Simulation summary

BEEF-vdW predicts that Hf2Mn3Fe (R-3m) ((10-10) plane strained biaxially by +2.25%) has a net moment of 0.58 μB/atom. DFT (PBEsol) gives Ir8Li3ZnGe4 (I4/mmm) a volume of 13.1 Å³/atom. DFT (r2SCAN) gives Pd2BiSbAs2 (P21) a mean distance from the Pd site to its 6 nearest neighbours of 2.639 Å. GLLB-SC predicts that C18H24N2O4 (P-1) has a hole mass (harmonic mean over directions) of 2.028 m_e. DFT-LDA predicts that TiPt2Se6 (C2/m) has an energy of formation of -0.58 eV/atom. MACE-MPA-0 (machine-learned potential) gives B7NP6 (R3m) a bulk modulus of 166 GPa. hybrid DFT (HSE06) predicts that UAuP2 (I4/mmm) (remark: doubtful: it includes the strain energy of another functional's geometry) has an energy of formation of -0.68 eV/atom. DFT (r2SCAN) predicts that Ca2Li5Al2 (P4/mmm) has a density of 1.348 g/cm³, a mean distance to the nearest neighbour of 2.794 Å, a lattice constant a of 5.022 Å and a mean distance from the Li site to its first shell of neighbours of 3.027 Å.